Calculated properties

1. gaseous Sn(OtBu)3, name: tris(tert-butoxo)tin: G0W0@ωB97X-D3(BJ)//ωB97X-D3(BJ) (remark: not checked against measurements) binding energy of occupied level 1 counted down from the HOMO, degenerate levels counted once 8.2 eV, binding energy of occupied level 2 counted down from the HOMO, degenerate levels counted once 9.7 eV, binding energy of occupied level 3 counted down from the HOMO, degenerate levels counted once 10.0 eV, binding energy of occupied level 4 counted down from the HOMO, degenerate levels counted once 10.4 eV, binding energy of occupied level 5 counted down from the HOMO, degenerate levels counted once 10.5 eV, binding energy of occupied level 6 counted down from the HOMO, degenerate levels counted once 10.8 eV
2. reaction Co(iPr-amd)2* → Co(CH3CH(CH2)NC(CH3)NCH(CH3)CH3)(iPr-amd)* + H* on Co/Si-terminated CoSi(100) precovered with 10.2 H per nm², 1.56 nm² cell, iPr-amd: N,N'-diisopropylacetamidinate: optB88-vdW//rev-vdW-DF2 (remark: the same calculation in rev-vdW-DF2 missed its lab check on clean surfaces' barriers) saddle-point energy with respect to the gaseous reactant -1.46 eV
3. single Mo adatom on bare C54-TiSi2(001): RPBE (remark: the same calculation in r2SCAN+rVV10 missed its lab check on metal adatoms; the adatom is metastable, as it's lower once it enters or rearranges the surface; the thin slab distorts; the surface is metastable, as it has a lower form) E$_{ads}$ (vs. isolated atom, negative = bound) -3.805 eV
4. non-crystalline SiOCN with 11 atom % H (represented by Si$_{40}$O$_{40}$N$_{18}$C$_{10}$H$_{14}$), reaction Si-C + CH3OH → Si-OCH3 + H-C of one molecule with one Si-C bond, at one 1.84 Å bond picked as typical, with the attacked Si bonded to 1 O and 3 C, and the leaving C to 2 H and 2 Si at angles of 105°, 109° and 114° to the bond: rev-vdW-DF2 on r2SCAN+rVV10 geometries (remark: the same calculation in r2SCAN+rVV10 missed its lab check on reaction energies; the glass is a bond-switching model) net reaction energy E$_{rxn}$ (reference: molecule in vacuum and empty glass matrix, negative values favorable) 0.73 eV
5. CH$_{3}$/Si(111) at 1 ML coverage (one CH$_{3}$ on every topmost Si), etch step (*Si)3Si(CH3) + HF(g) + HF(g) → (*Si)3SiF + CH4(g) + HF(g) (HF replacing CH3, with a second HF as the proton's relay), 1.15 nm² cell: HSE06-D3(BJ)//r2SCAN+rVV10 (remark: its k-points omit Γ, so the gap may be too wide) calculated thin-slab energy gap before the reaction step, taking surface states into account 1.81 eV, position of the slab's highest filled level prior to reaction, with the vacuum level set to zero -4.37 eV, slab LUMO energy vs. vacuum before the reaction step -2.56 eV, calculated thin-slab band gap including surface states at the transition state 1.80 eV, calculated HOMO–LUMO gap of the thin slab after the step (including surface states, any gaseous product removed) 1.80 eV, vacuum-referenced energy of the slab's highest occupied state after reaction and desorption of any volatile product -4.58 eV
6. gas-phase dissociative ionization e⁻ + CoCp(CO)(thf) → CoCp(CO) + THF⁺ + 2 e⁻, thf: tetrahydrofuran: r2SCAN-D4//ωB97X-D3(BJ) (remark: not checked against measurements; a ground state's spin is unsure) E$_{th}$ (thermochemical, 0 K) 9.39 eV
7. reaction of the HF$_{2}$⁻ anion with Si(OH)$_{2}$F–OSiH$_{3}$ (model compound for SiO$_{2}$) that cleaves the Si–O linkage in water, 2 further explicit waters, etchant at 1 mol/L, associative path: ωB97M-V/SMD//B3LYP-D4 (remark: this method missed its lab check; rough, as its top isn't a saddle) ΔG‡ at 25 °C (maximum rise in G from the reactants or any prior minimum) 28.8 kJ/mol, log₁₀(k$_{TST}$/s⁻¹) per bond (25 °C, [etchant] = 1 M) 7.7, log k$_{2}$ (Eyring, per bond, k$_{2}$ in M⁻¹ s⁻¹, 25 °C, infinite dilution) 7.7
8. hexagonal MoTe$_{2}$, interstitial nitrogen atom: r2SCAN+rVV10 with HSE06 band edges (remark: a lower state may be missing) q$_{max}$ (stable charge states) 1 e, lowest stable charge state q -1 e
9. ZrSi$_{2}$ (Cmcm, No. 63), randomly distributed F_Si substitutional defects, 5.9 per 100 lattice sites, or 9% of the Si sites: DFT (PBEsol) (remark: many defects may have changed form on relaxing) theoretical density 4.92 g/cm^3, volume change relative to the perfect crystal with the same number of lattice sites (uncertainty at least 0.5 percentage points) 0.5 %
10. a-HfO$_{2}$/a-Al$_{2}$O$_{3}$ stack, Hf atom (bonded to 6 O at 2.07 to 2.37 Å; 2.5 Å from the defect's centre; 3.5 Å into the amorphous HfO2 from the interface) at an O vacancy (charge -2; spin moment 2 μB; 5.1 Å into the amorphous HfO2 from the interface) in a stack: r2SCAN ΔSCF on HSE06 geometries (remark: atoms' shifts narrowly missed their lab check; one small model of the interface; the mean of any spin-split line; includes a wider rearrangement of the stack; the frozen core made Hf's shifts 21% too large in test molecules) ΔBE(Hf 4f) vs. the interior mean of defect-free amorphous HfO$_{2}$ -1.77 eV
11. an extra B atom in amorphous Ti35Si22N43, mean over cells, no tunneling: r2SCAN + harmonic transition-state theory (remark: not checked against measurements; a most stable site has a host atom moved to another place, and a lower one may have been missed; an unconverged hop may be higher; for H in metallic glasses such barriers are mostly above the measured ones; a learned potential made the glass; may be off by several orders of magnitude) diffusion coefficient at 25 °C as log₁₀(D/(m²/s)) -46.1, diffusion coefficient at 100 °C as log₁₀(D/(m²/s)) -38.1, diffusion coefficient at 400 °C as log₁₀(D/(m²/s)) -24.1
12. aq. HO$_{2}$⁻ oxidation of Si(GeH$_{3}$)(SiH$_{3}$)(OH)-GeH$_{3}$ (Si-Ge bond, cluster model for SiGe), 3 further explicit waters, etchant at 1 mol/L, multistep oxidation: PBE0-D3(BJ)/SMD//B3LYP-D4 (remark: this method missed its lab check) free energy of the pre-reaction complex with respect to the isolated reactants at 25 °C -17.9 kJ/mol, Gibbs free energy change at 25 °C from the separated reactants to transition state 1 (Si-O bond-forming step) 24.9 kJ/mol, G(adduct intermediate) − G(separated reactants) at 25 °C 2.9 kJ/mol, G$_{rel}$ of TS2 (Ge–O formation, Si–Ge and O–O scission, H-transfer, 25 °C, zero at isolated reactants) 9.5 kJ/mol, Gibbs free energy of the product complex relative to the separated reactants at 25 °C -431.4 kJ/mol